Computed values

amorphous InGaO_x (In/Ga = 1/5), O atom (bonded to 1 In and 2 Ga; 2.89 Å from the defect) at an O vacancy holding one H (charge -1; as H on metal; the missing O was bonded to 3 Ga; nearest metals Ga at 1.6 Å, Ga at 1.8 Å, Ga at 2.5 Å, Ga at 3.4 Å and Ga at 3.6 Å); LAK on r2SCAN geometries (remark: such values missed their lab check; a learned potential made the glass; metals trap two of the electrons, and in HSE06 such forms are almost never as stable as charge +1); C_Q(¹⁷O): 5.00 MHz
fluorinated monoclinic ZrO2(-111), with 18.0 F per nm², ligand transfer F* + NbCl5 → Cl* + NbFCl4, which hands Cl to a top Zr atom (originally bonded to 5 F and 3 O), 1.33 nm² cell; r2SCAN+rVV10 (remark: not checked against measurements; other bonds change too; the product has a lower form; the starting site has a lower form; the surface is metastable, as it has a lower form); ΔE_rxn (separated reactants → separated products): 0.96 eV; desorption energy of the product molecule: 1.28 eV
c-Si (Fd-3m) at a substitutional Be doping level of 3.9×10²⁰ cm⁻³ (atomic fraction 0.781%), periodically repeated neutral dopants, lattice constants fixed at the undoped r2SCAN values, no SOC; LAK on r2SCAN geometries (remark: the same calculation in HSE06 missed its lab check); optical hole mass with EF shifted rigidly in the undoped host bands to give the same hole count: 0.380 m_0; rigid-band unscreened plasma energy of the pristine host at equal hole density: 1.68 eV
O transfer to the surface (MoO₂Br₂* → MoOBr₂* + O*) on the Si-terminated (112) slab of tetragonal MoSi₂ with a preadsorbed I layer of 5.6 atoms nm⁻², 1.24 nm² of surface per periodic cell; rev-vdW-DF2 (remark: this method missed its lab check on clean surfaces' barriers; the barrier may be too high, as the path starts above the reactants' lowest state; the surface itself rearranges; the layer rearranges into a higher form than its reference, and a lower one may exist; the search may have missed a lower arrangement of the layer); transition-state energy referenced to the vapor-phase reactant: -1.08 eV; ΔEa,app (covered − clean), with gas-phase reference states: 1.68 eV
decomposition of SiHCl₃* to SiCl₃* + H* over Ni/Si-terminated NiSi(111) in the presence of coadsorbed PF₃ (2.6 nm⁻²), 1.16 nm² of surface per periodic cell; RPBE//rev-vdW-DF2 (remark: the reactant is unbound in this method, so this means little); transition-state energy relative to the adsorbed reactant: 1.46 eV
O adatom on Rh(111) precovered with 9.9 F atoms per nm², 1.01 nm² of surface per periodic cell; rev-vdW-DF2; d(O_ads–Rh_surf), shortest: 1.94 Å
aqueous oxidation of the Si-Sb bond of SiF3-SbH2 (a cluster model of antimony-doped silicon) by peracetic acid, stepwise oxidative pathway, 1 M etchant, 3 added explicit waters; ωB97M-V/SMD//B3LYP-D4 (remark: this method missed its lab check); ΔEel(separated reactants → reactant complex): -25.8 kJ mol⁻¹; Eel(TS1) − Eel(separated reactants) for Si–O bond formation with H transfer: -10.8 kJ mol⁻¹; electronic energy of the intermediate (IM, adduct) relative to the separated-reactant asymptote: -32.1 kJ mol⁻¹; electronic energy of the second transition state relative to the separated reactants (Si-O forms, Sb-O forms, Si-Sb breaks, O-O breaks and H transfer): -9.0 kJ/mol; ΔE_elec of the product complex vs. separated reactants: -487.8 kJ mol⁻¹
fcc Ir Σ5(001) twist GB with Ru solute, Ir-site substitution, solute areal density 2.71 nm⁻²; PBEsol + Landauer transport (remark: the same calculation in r2SCAN missed its lab check on pure metals' clean boundaries; may not be converged); change in specific resistance relative to the clean grain boundary: 0.029 fΩ m²; area-specific resistance: 0.629 fΩ m²; average probability of electron reflection: 56.2 %; conductance per area from the Landauer formula: 0.8931 ×10¹⁵ S/m²
Sb_Si at a Si dangling bond with two Si and one O back-bonds near the Si(001)/HfO₂ interface, in the silicon layer, 0.6 Å away from interface 2 with HfO₂, bottom (001) face; HSE06 (remark: one site in one model; not checked against measurements); passivation reaction energy (negative if exothermic) exchanging atoms with rhombohedral Sb and Si (Fermi level at mid-gap of Si): 0.12 eV
gaseous Ti(C5Me5)(OMe)3, name: trimethoxo(pentamethylcyclopentadienyl)titanium; binary-encounter-Bethe (BEB) theory on G0W0 levels//ωB97X-D3(BJ) (remark: not checked against measurements); peak total electron-impact ionisation cross-section: 46.2 Å²; electron energy at the peak of the ionisation cross section: 76 eV
diamond(001) (2×1), H-covered apart from the site, reaction SiH3* → SiH2* + H* (decomposition of an adsorbed fragment; the group's H moves to a surface C atom that is bonded to its site) at the two atoms of one dimer (C-SiH3 and bare C), cell cross-section 1.01 nm² parallel to the surface; transition-state theory on ωB97M-V//r2SCAN+rVV10 (remark: r2SCAN+rVV10 missed its lab check on barriers); log10 k (k in s⁻¹) at 700 °C: 7.5; log10 k (k in s⁻¹) at 900 °C: 8.4; log10 k (k in s⁻¹) at 1100 °C: 9.1
InSb (space group F-43m), cleavage on the (111) plane, with a stepped cut in a cell of 9.27 × 9.27 Å at 60°; PBEsol on rescaled r2SCAN geometries (remark: not checked against measurements; may depend on the slab's thickness); ideal work of separation to form two relaxed surfaces in the most favorable configuration found with r2SCAN: 0.983 J/m^2
Si (elemental silicon), Pt–Al defect pair (PtSi–AlSi), spin magnetic moments of 1 and 0 μB in charge states 0 and -1, respectively; DD-r2SCAN + one-dimensional multiphonon theory with HSE06 coupling (remark: the spin is unsure; from an extrapolated curve; other routes probably dominate; such values missed their lab check badly, and real capture can be far faster); direct NMP electron capture cross section, 300 K, charge state 0: 6.6e-18 cm²
amorphous Ga-Zn oxide (Ga:Zn = 1:2), O atom (bonded to 1 Ga and 3 Zn; 2.75 Å from the defect) at an O vacancy holding one H (charge -1; as H on metal; the missing O was bonded to 4 Zn; nearest metals Zn at 1.8 Å, Zn at 1.8 Å, Zn at 2.0 Å, Zn at 2.2 Å and Ga at 3.1 Å); r2SCAN (remark: such values missed their lab check; a learned potential made the glass; it may ionize in a larger cell; metals trap two of the electrons, and in HSE06 such forms are almost never as stable as charge +1); C_Q(¹⁷O): -2.95 MHz; quadrupolar asymmetry: 0.49
[Sc(C₅H₇O₂)(H₂O)₅]²⁺ = [Sc(C₅H₇O₂)(OH)(H₂O)₃]⁺ + H₂O + H⁺ (aqueous), ligand, in any protonation state: acetylacetonate; LC-ωPBE-D3(BJ)/SMD//B3LYP-D4 with no outer waters and a literature proton hydration energy (remark: the same calculation in ωB97M-V/SMD missed its lab check; the method's mean absolute error on like measurements is 4.1 log units); acidity constant pK_a at 25 °C: 2.0
Ru(0001) surface under thermal ALD of Ru with Ru₃(CO)₁₂ and 1,3-cyclohexadiene supplied in turn, doses: 10 Pa for 2 s then 100 Pa for 10 s, with 5 s purges, chd: 1,3-cyclohexadiene; a mean-field microkinetic model on rev-vdW-DF2 (worse than guessing on published processes) (remark: this model missed its lab check; the model has no sink for the precursor's carbon, so any that stays limits growth; by-products leave only because the model's crowding weakens their binding; unlimited, CVD-like growth from an endless supply of gas, with solid C favoured); net growth per cycle (GPC) of Ru at 200 °C: 97 atoms/nm²; net growth per cycle (GPC) of Ru at 400 °C: 2.0 atoms/nm²
(101) face of alpha-cristobalite SiO₂ with 2.4 O-bound trimethylsilyl groups and 2.4 OH groups per square nanometre, C atom (in C10H10Ni; bonded to H and 2 C, and to Si of the surface) of reacted NiCp2 (turned into C11H13Ni (with CH3 from the slab, on Si)), at a coverage of 0.61/nm²; r2SCAN on r2SCAN+rVV10 geometries (remark: one of several forms of this termination; other products may be lower); ground-state q_Bader(C): -0.66 e; q_Bader(C) with the core hole (hole charge included): -1.32 e; Bader electron gain ΔN of the adsorbate in response to core ionization (overestimates the transferred charge): 0.33
AlN(10-10), with one OH on each top Al and one H on each top N, band of the Al-O stretch of OH bonded to Al (mixed with the motion of the slab's own bonds; one mode per cell) at the reacting site after the step O-H* + Hf(NMe2)4 → O-Hf(NMe2)3* + HNMe2, 0.9 nm² cell; r2SCAN+rVV10 (remark: not checked against measurements; noisy force constants; the product may have lower forms); per-cell infrared absorption intensity for light polarized normal to the surface: 9.4 km/mol
the product complex of the gas-phase ligand exchange GaH2F + AlH3 → GaH3 + AlH2F, singlet; r2SCAN-D4//ωB97X-D3(BJ) (remark: not checked against measurements); enthalpy at 298 K with respect to the infinitely separated reactants: -214.9 kJ mol⁻¹
an O vacancy with added H near the interface of amorphous SiO2 on amorphous InGaZnO4, 3.1 Å into the amorphous InGaZnO4 from interface 2; r2SCAN (remark: one site in one model; a lower structure may be missing; the passivant doesn't stay bonded at the defect; an unsure charge correction; its depth differs with its charge; not checked against measurements); binding energy versus interstitial H 6.0 Å into amorphous InGaZnO₄, positive if bound, p-type limit with EF at the a-InGaZnO₄ VBM: -0.23 eV; energy to release H to an interstitial site 6.0 Å into amorphous InGaZnO₄, Fermi level at mid-gap of amorphous InGaZnO₄: -0.23 eV
perovskite BaZrO₃ supercell of 8 formula units with 1 Ba replaced by Zr and another 1 Ba removed, most stable configuration found, fully relaxed cell, orthorhombic Pmm2; LDA (remark: not checked against measurements); theoretical bandgap energy: 3.37 eV
ZrSiO4 (space group I41/amd), interstitial H next to interstitial H, charge 0, C2 symmetry, local vibrational mode: the highest of 2, mainly a stretch of H-H; r2SCAN; anharmonic fundamental wavenumber without mode coupling: 4202 cm-1; ν_anh(0→2): 8169 cm-1; ν_anh(0→1) with D replacing both H: 3021 cm-1; frequency ratio r = ω_H/ωD including anharmonicity: 1.391; (ν_anh − ν_harm)/ν_harm: -5.2 %
InAlP2 (P-4m2) with Se on 3.12% of the P sites (6.8×10²⁰ cm⁻³), ordered alloy, periodic array of neutral dopants, at the undoped r2SCAN lattice, no spin-orbit coupling; LAK on r2SCAN geometries (remark: not checked against measurements); impurity scattering potential for electrons (rms matrix element times cell volume) at q = 1.11 Å⁻¹ and 0.14 eV from the conduction band edge: 74 eV Å³
homogeneous gas-phase protolytic reaction between AlHF₂ and H₂ producing AlH₂F and HF; collision-limit rate theory on ωB97M-V//ωB97X-D3(BJ) (remark: this method missed its lab check on rates; no saddle was found, and the real rate may be far lower); log10 per-collision reaction probability (upper bound, 100 °C, high-pressure limit): -23.6; log10 per-collision reaction probability (upper bound, 200 °C, high-pressure limit): -18.6; log10 per-collision reaction probability (upper bound, 300 °C, high-pressure limit): -15.2; log10 per-collision reaction probability (upper bound, 400 °C, high-pressure limit): -12.9
oxidative addition reaction CoH(PF₃)₃ + CH₄ → CoH₂(CH₃)(PF₃)₃ in the gas phase; PBE0-D3(BJ)//ωB97X-D3(BJ) (remark: the same calculation in ωB97M-V missed its lab check on transition metals' reaction enthalpies; the path may end in a higher isomer of the product); ΔH of reaction at 298 K: 11.8 kJ mol⁻¹
Rh(CH₂CHCH₂)(CO)₂* → Rh(CH₂CHCH₂)(CO)* + CO* over RhAl(110) terminated by Al and Rh, C₂H₅ precoverage 4.0 nm⁻², 1.01 nm² of surface per periodic cell; harmonic transition-state theory on optB88-vdW//rev-vdW-DF2 (remark: the same calculation in rev-vdW-DF2 missed its lab check on clean surfaces' barriers; the layer rearranges into a higher form than its reference, and a lower one may exist; may be too fast, as any rise to the separated fragments isn't counted); 200 °C forward rate constant, log10(k/s⁻¹): 11.5; 300 °C forward rate constant, log10(k/s⁻¹): 11.7; 400 °C forward rate constant, log10(k/s⁻¹): 11.9
BaF₂ (bulk) (space group Fm-3m), etch reaction BaF2(s) + 2 PMe3(g) → BaF2(PMe3)2(g); ωB97M-V//r2SCAN+rVV10 (remark: only r2SCAN+rVV10 has a lab check's verdict); overall reaction energy per atom removed: 2.96 eV
fourth transition state in the aqueous cleavage of the Si-O bond of Si(OH)F2-OH by water (helped by H3PO4), 3 further explicit waters, etchant at 1 mol/L, associative path; at this point: Si-O breaks; ωB97M-V/SMD//B3LYP-D4; Si-O Wiberg bond order (bond to the leaving group): 0.08; IAO charge on the central Si atom: 2.05 e; IAO atomic charge on the departing O atom: -0.79 e
second intermediate in the aqueous cleavage of the Si-C bond of SiF3-C2H5 (a cluster model of a low-k film, as made or after a plasma) by HF2⁻, 3 further explicit waters, etchant at 1 mol/L, associative path; at this point: adduct; ωB97M-V/SMD//B3LYP-D4; Si-C Wiberg bond order (bond to the leaving group): 0.69; IAO charge on the central Si atom: 1.89 e; IAO atomic charge on the departing C atom: -0.72 e
amorphous InZnO_x (In/Zn = 2/1), O atom (bonded to 4 In; 3.33 Å from the defect) at interstitial H (charge +1; as a hydroxyl; nearest metals Zn at 2.4 Å, In at 2.6 Å, In at 2.8 Å, In at 2.9 Å and In at 3.0 Å); HSE06 on r2SCAN geometries (remark: such values missed their lab check; a learned potential made the glass; the structure isn't a minimum in HSE06); C_Q(¹⁷O): 2.94 MHz
bond-breaking step (CH₃)₂NNH₂* → CH₃N(CH₂)NH₂* + hydrogen adatom on molybdenum (110) with a preadsorbed C₆H₆ density of 1.7 nm⁻², 1.75 nm² of surface per periodic cell; rev-vdW-DF2 (remark: this method missed its lab check on clean surfaces' barriers); transition-state energy relative to the adsorbed reactant: 0.36 eV
GaAs (gallium monoarsenide), H–O defect pair (Hᵢ–O_As), spin magnetic moments of 0 and 1 μB in charge states +2 and +1, respectively; DD-r2SCAN (remark: one charge is never the lowest (negative U); other motions may carry the capture; one vibration describes it poorly; such barriers missed their lab check, and real ones can be far lower); nonradiative electron capture barrier in the Marcus approximation, charge state +2 before capture: 0.04 eV